monoclinic Al<sub>3</sub>Ga<sub>2</sub>InN<sub>6</sub> in No. 8 was studied in DFT (PBEsol) (remark: without LO-TO splitting), where its highest-frequency Γ mode without LO–TO splitting equals 737 cm-1.
Within MACE-MPA-0 (machine-learned potential), Mg2Nb2Ti in I4/mmm (on the lattice of Mg2Hf2Ti) (remark: without LO-TO splitting) is found to have a highest-frequency Γ mode without LO–TO splitting of 202 cm-1.
Within HSEsol, Bi2Te3-type In<sub>2</sub>Te<sub>3</sub> in No. 166 (-1.2% [0001] uniaxial strain) is found to have a calculated bandgap of 0.00 eV. As measured, unstrained In2Te3 (F-43m) has a band gap of 1.2 eV.
HfTiGa2Sb2 in Imma was studied in hybrid DFT (HSE06), where its E<sub>form</sub> equals -0.35 eV atom⁻¹.
Within DFT (r2SCAN), rhombohedral B<sub>7</sub>Bi<sub>3</sub>P<sub>2</sub>Sb<sub>2</sub> in No. 160 (at 5 GPa) is found to have an average volume per atom of 16.5 Å³/atom.
monoclinic Hf<sub>2</sub>O<sub>6</sub>Zr in No. 8 was studied in DFT (PBEsol) (remark: doubtful: two programs disagree under PBEsol), where its E<sub>form</sub> equals -3.38 eV atom⁻¹.
Within TM, monoclinic Rb<sub>4</sub>S<sub>5</sub>Se in No. 8 is found to have an electron band mass of 0.60 m_e.
Within DFT (r2SCAN), orthorhombic MoNi<sub>2</sub>Pt in No. 25 is found to have a DOS near E<sub>F</sub> (about ±0.2 eV) of 1.086 states/eV per atom, an avg. Fermi velocity v<sub>F</sub> of 2.705 10⁵ m/s, a direction-averaged ω<sub>p</sub> of 4.595 eV and a direction-averaged ρλ of 7.658 10⁻¹⁶ Ω m².